Computed values

When an interstitial N2 molecule in amorphous In-Ga-Zn oxide (In:Ga:Zn = 2:1:2) (mean over sites beside voids) is calculated with DD-PBE0 (remark: a learned potential made the glass; not checked against measurements; a lower hop is often missed; one hop doesn't show how mobile it is), the smallest site-to-site hopping barrier of N2 (one hop, charge 0) is 1.34 eV. When interstitial N2 in a-InGaZnO with In:Ga:Zn = 2:3:1 (mean over near-void sites) is calculated with r2SCAN meta-GGA (remark: a learned potential made the glass; not checked against measurements; a lower hop is often missed; one hop doesn't show how mobile it is), the smallest site-to-site hopping barrier of N2 (one hop, charge 0) is 2.06 eV. When interstitial O in amorphous InGaZnO4 (mean over sites) is calculated with HISS (remark: a learned potential made the glass; not checked against measurements; it may sooner change its charge at some sites; a lower hop is often missed), the lowest single-hop barrier (charge -2, the spare oxide ion moves on) is 1.05 eV. We ran r2SCAN meta-GGA on an O vacancy capturing one H in amorphous In-Nb-O (In:Nb = 5:1) (avg. over sites) (remark: a learned potential made the glass; not checked against measurements) and found that its minimum one-step migration barrier of H from a metal cation to a lattice oxygen, giving OH, in the +1 charge state is 1.29 eV and its easiest single-hop barrier for hydrogen migration among the metal cations, charge state +1 is 1.42 eV. When interstitial oxygen in amorphous indium gallium zinc oxide (In:Ga:Zn = 4:2:3) (avg. over sites) is calculated with HISS (remark: a learned potential made the glass; not checked against measurements; it may sooner change its charge at most sites; a lower hop is often missed), the lowest single-hop barrier (charge 0, the O-O bond passes to another pair of O) is 1.70 eV. When H interstitial in amorphous In-Ge-O (In:Ge = 5:1) (avg. over sites) is calculated with r2SCAN meta-GGA (remark: a learned potential made the glass; not checked against measurements), the minimum single-hop proton migration barrier to another O, q = +1 is 0.65 eV. We ran r2SCAN meta-GGA on a-In2O3 with interstitial F (avg. over sites) (remark: a learned potential made the glass; not checked against measurements; a lower hop is often missed; one hop doesn't show how mobile it is) and found that its lowest single-jump migration energy of F (charge -1) is 0.94 eV. When interstitial H2 in a-InGaZnO with In:Ga:Zn = 3:2:1 (mean over near-void sites) is calculated with HSE06 (relaxed in HSE06) (remark: a learned potential made the glass; not checked against measurements), the smallest site-to-site hopping barrier of H2 (one hop, charge 0) is 0.91 eV.